First-principles data

r2SCAN meta-GGA run on WMoNi₂ (P4/mmm), vanadium incorporated on the W sublattice, 1 in 8 finished: lattice constant a = 3.712 Å, lattice constant c = 3.747 Å, mean distance from the doped site to its 12 nearest neighbours = 2.615 Å, change in volume per atom = -0.668 %
r2SCAN meta-GGA run on Mg₂FePd₉ (P4/mmm) finished: lattice constant a = 3.905 Å, lattice constant c = 11.73 Å
r2SCAN meta-GGA run on Ta2GaC MAX phase (P63/mmc) finished: lattice constant a = 3.107 Å, lattice constant c = 13.56 Å [experiment: a = 3.1, c = 13.57 Å (MAX phase)]
r2SCAN meta-GGA run on TiTa₅W₆ (C2/m) finished: lattice constant a = 7.880 Å, lattice constant b = 13.65 Å, lattice constant c = 4.553 Å
r2SCAN meta-GGA run on CoZnSb (F-43m), P incorporated on the Sb sublattice, 1 in 8 finished: lattice constant a = 5.795 Å, mean distance from the doped site to its 4 nearest neighbours = 2.276 Å, change in volume per atom = -2.607 %
HSE06 hybrid DFT run on RbPtO₆I (P312) finished: lattice constant a = 5.166 Å, lattice constant c = 6.444 Å, density = 5.614 g/cm³, mean distance to the nearest neighbour = 2.017 Å, shortest distance between two atoms = 1.895 Å
HSE06 hybrid DFT run on Zn2GaNO2 (Cmc21) finished: lattice constant a = 9.654 Å, lattice constant b = 5.617 Å, lattice constant c = 5.243 Å, density = 5.758 g/cm³, mean distance to the nearest neighbour = 1.923 Å, mean distance from Zn to its 4 nearest neighbours = 2.013 Å
r2SCAN meta-GGA run on Sr2CaInN (P4/mmm) finished: lattice constant a = 5.324 Å, lattice constant c = 4.879 Å
r2SCAN meta-GGA run on Pb₂Si (Fm-3m) finished: lattice constant a = 7.085 Å, density = 8.265 g/cm³, mean distance to the nearest neighbour = 3.068 Å, mean distance from Pb to its 4 nearest neighbours = 3.068 Å
HSE06 hybrid DFT run on Bi₄V₂O₁₁ (P-1), Sb incorporated on the Bi sublattice (site 1 of 2), 1 in 8 finished: lattice constant a = 5.692 Å, lattice constant b = 5.738 Å, lattice constant c = 8.277 Å, mean distance from the doped site to its 7 nearest neighbours = 2.499 Å, change in volume per atom = -0.993 %
r2SCAN meta-GGA run on InAlS2 (C2/m) finished: lattice constant a = 10.61 Å, lattice constant b = 5.783 Å, lattice constant c = 6.654 Å, density = 3.355 g/cm³, mean distance to the nearest neighbour = 2.361 Å, β of the conventional cell = 93.05 °
r2SCAN meta-GGA run on MgCd4S2Se3 (Cm), N substituting for S (next to 4 Cd), 1 in 6 finished: lattice constant a = 7.217 Å, lattice constant b = 4.170 Å, lattice constant c = 17.48 Å, mean distance from the doped site to its 4 nearest neighbours = 2.181 Å, change in volume per atom = -3.120 %
r2SCAN meta-GGA run on Cd₂Hg₂ZnS₅ (I-4m2), As incorporated on the S sublattice (next to 2 Hg and 2 Zn), 20% As finished: lattice constant a = 4.023 Å, lattice constant c = 30.63 Å, mean distance from the doped site to its 4 nearest neighbours = 2.544 Å, change in volume per atom = 1.793 %
r2SCAN meta-GGA run on titanium disulfide (TiS₂) (P4₂/mnm) finished: lattice constant a = 5.865 Å, lattice constant c = 3.423 Å, density = 3.158 g/cm³, mean distance to the nearest neighbour = 2.369 Å, mean distance from Ti to its 6 nearest neighbours = 2.416 Å [experiment: TiS2 (P-3m1): density = 3.22 g/cm³ (approximate)]
r2SCAN meta-GGA run on TiNb₂Mo (Fm-3m) finished: lattice constant a = 6.467 Å
r2SCAN meta-GGA run on Nb₃MoAl₂C₂ (P3m1), vanadium incorporated on the Nb sublattice (site 1 of 3), 1 in 12 finished: lattice constant a = 3.078 Å, lattice constant c = 13.71 Å, mean distance from the doped site to its 3 nearest neighbours = 2.060 Å, change in volume per atom = -1.126 %